With r²SCAN, we obtain for ruthenium aluminum silicide (Ru6AlSi5) (space group Immm) an average Bader charge of Ru of -1.00 e, an average Bader charge of Al of 2.20 e and an average Bader charge of Si of 0.77 e. With HSE, we obtain for cesium dysprosium yttrium telluride (Cs3Dy2YTe6) (space group C2/m) (remark: 4f levels left out) a calculated minimum vertical gap between the valence and conduction bands of 2.55 eV, a calculated band gap with SOC of 1.60 eV and a calculated minimum direct band gap with spin-orbit coupling of 2.42 eV. With r2SCAN+U, we obtain for AgBiNiF6 (space group P-31c) a mean atomic spin moment of nickel including its induced spin density of 2 μB. With r2SCAN shifted to the HSE06 gap, we obtain for strontium neptunium oxide (Sr3NpO6) (space group R-3) a refractive index perpendicular to the c axis at 589 nm of 1.88 and a refractive index for 589 nm light polarised parallel to the c-axis of 1.86. With r²SCAN, we obtain for intermetallic Sc4RuAl3 (space group P4/mmm) a N(E_F) of 0.33 per eV per atom. With r2SCAN+U, we obtain for lithium uranium chloride (LiUCl5) (space group C2/c) an average Bader charge of Li of 0.91 e, an average Bader charge of U of 2.46 e and an average Bader charge of Cl of -0.67 e. With r²SCAN, we obtain for intermetallic Nb2Ni9Ag (space group P4/mmm) an average Bader charge of Nb of 1.27 e, an average Bader charge of Ni of -0.26 e and an average Bader charge of Ag of -0.17 e. Calculations on lanthanum gallium selenide (LaGaSe2) (space group Cm) with r2SCAN+rVV10 yield a rate of change of the band gap with pressure of -29.7 meV/GPa, a calculated slope of E_g versus the natural logarithm of volume of 1.84 eV, a calculated derivative of the smallest direct gap with respect to ln V of 2.50 eV and a bulk modulus of 62.0 GPa. Calculations on sodium magnesium beryllium fluoride (NaMgBeF5) (space group C2/c) with HSE yield a calculated minimum vertical gap between the valence and conduction bands of 9.54 eV and a calculated band gap with SOC of 9.53 eV. With r2SCAN+rVV10, we obtain for Pb2Br3F (space group C2/m) a lead 6s occupation number per atom of 2.0, an occupied Pb 6s band center relative to the valence band maximum of -6.21 eV, a lead 6p occupation number per atom of 1.0, an occupied Pb 6p band center relative to the valence band maximum of -2.70 eV, a bromine 4p occupation number per atom of 5.4 and an occupied Br 4p band center relative to the valence band maximum of -1.56 eV. Calculations on intermetallic La4AgIn3 (space group P4/mmm) with r²SCAN yield a reflectance at 450 nm of 54 %, a reflectance at 550 nm of 61 %, a reflectance at 633 nm of 60 % and a reflectance at 650 nm of 59 %. Calculations on intermetallic Pd5Al6 (space group Immm) with r²SCAN yield a daylight transmission at 10 nm thickness of 58 %, a spectral width of the hyperbolic regime of 0.00 eV and a mean ε2 over 800–2500 nm (interband only, no Drude term) of 39. With r²SCAN, we obtain for Hf2RuRh (space group Pmma) a Drude plasma energy ħΩ_p of 5.05 eV, a v_F,rms of 4.87 ×10⁵ m/s, a ρ·λ of 10.3 ×10⁻¹⁶ Ω m², a smallest intraband plasma frequency of 4.74 eV, a largest principal plasma frequency of 5.37 eV and a figure of merit ρλ along the optimal transport axis of 9.14 ×10⁻¹⁶ Ω m². Calculations on scandium niobium indium carbide (ScNb3In2C2) (space group P3m1) with r²SCAN yield a volume-specific absorption cross-section σ_abs/V of a small sphere in H₂O (400–700 nm) of 12 μm²/μm³ and a volume-specific absorption cross-section σ_abs/V of a small sphere in H₂O (700–1350 nm) of 4.7 μm²/μm³. With r²SCAN, we obtain for intermetallic Ta4Nb3Zn (space group P4/mmm) a formation enthalpy of 0.0 eV atom⁻¹. Calculations on PH2F3 (space group Cmc21) with r2SCAN+rVV10 yield a m_h* (∥ a) of 2.4 mₑ, an effective mass of holes in the c direction of 3.1 mₑ and a b-axis hole effective mass of 3.6 mₑ.